| formula | symmetry | system | functional | remark | result |
|---|---|---|---|---|---|
| Co2Ge3O8 | C2/m | - | r²SCAN+rVV10 | - | largest on-site spin moment 2.590 Bohr magnetons |
| BrFSn | P21/m | two-dimensional (2D) nanosheet, 2-layer-thick film | HSEsol | - | calculated E_g (direct) 4.300 eV |
| (100)-oriented Ba2O5RbTa surface | Immm | t_film = 8.1 Å | hybrid DFT (HSE06) | - | ionisation energy 4.27 eV |
| (110)-oriented AgLaMgY surface | P4mm | t_film = 7.9 Å | DFT (r2SCAN) | - | electronic DOS in a window of about ±0.2 eV centered on the Fermi energy 1.067 states/eV per atom |
| Ag2Ga2IMg2Se5 | P1 | dopants on nearby sites | DFT (r2SCAN) | doubtful | pair interaction energy E_int (negative values indicate attraction) -0.785 eV |
| pyrite-type PdN2 | Pa-3 | - | PBEsol+DMFT | - | maximum long-time d-shell magnetic moment in the paramagnetic phase 0.000 Bohr magnetons; instantaneous d-shell moment (maximum over sites) 0.922 Bohr magnetons |
| PtSi3Y2 | P6/mmm | Co on the Pt site, 1 out of 4 | hybrid DFT (HSE06) | - | electronic DOS in a window of about ±0.4 eV centered on the Fermi energy 0.283 states/eV per atom |
| (100)-oriented AgCa2 surface | I4/mmm | t_film = 7.3 Å | DFT (r2SCAN) | - | E_vac − E_F 2.96 eV |
| (0001)-oriented Rh2Sc3 surface | P-3m1 | t_film = 5.5 Å | hybrid DFT (HSE06) | - | calculated band gap 0.00 eV |
| ordered HfTe0.5Se2.5 | Pm | - | r²SCAN+D3(BJ) | - | bulk modulus K 33 GPa |
| Br6CaInPbTl | R3 | - | hybrid DFT (HSE06) | - | directionally averaged hole effective mass (harmonic mean) 4.927 m0; CaIn2PbBr6–CaTl2PbBr6 mixing energy (R3 endmembers as reference) -0.132 meV/atom |
| Au2BiCu2Sn | I4mm | - | BEEF-vdW | - | electronic DOS in a window of about ±0.2 eV centered on the Fermi energy 0.314 states/eV per atom |
| Hf2PtS3Se3 | - | neutral vacancy on the S sublattice (site 2 of 3) in a sheet, 27-atom supercell | DFT (r2SCAN) | - | ionisation energy 5.96 eV |
| AlMnNb6 | Pm-3 | Cr on the Mn site, 1 out of 4 | MACE-MPA-0 (machine-learned potential) | - | energy of substitution 0.44 eV |
| CoIr2Ru3 | P-3m1 | - | DFT (PBEsol) | - | elastic modulus C13 148.8 GPa; elastic modulus C33 667.2 GPa; elastic modulus C44 188.4 GPa; largest on-site spin moment 1.279 Bohr magnetons; Poisson's ratio (Hill) 0.233 |
| Sc2In2S | R-3m | (11-20) surface, 5.2 Å film | DFT-LDA | doubtful: it includes the strain energy of another functional's geometry | γ_surf 1.11 J/m2 |